Task: estimate the r²SCAN result for V_O + F near the interface of amorphous Al2O3 on beta-Ga2O3(-201) (3.1 angstroms inside the Al2O3 (amorphous) from interface 1) (remark: one site in one model; shallow levels aren't counted).
Answer: stable charge across the gap of β-Ga2O3 1 e